Within r2SCAN+rVV10, (ethylcyclopentadienyl)(pyrrolyl)ruthenium adsorbed on a full inhibitor layer of acetic acid (bound by AcOH + OH* → C2H3O2* + H2O; 3.4 per nm²), less one molecule per cell, on amorphous SiO$_{2}$ with 4.1 OH per 100 Å² of surface (supercell area of 1.45 nm²) (remark: one patch of a glass that a learned potential made; the slab has a lower form) is found to have a shortest distance from the molecule's N to the surface's H of 1.63 Å, a height of the precursor's Ru above the undisturbed layer's top heavy atom of 0.3 Å and a net Bader charge of the adsorbed molecule of 0.08 e.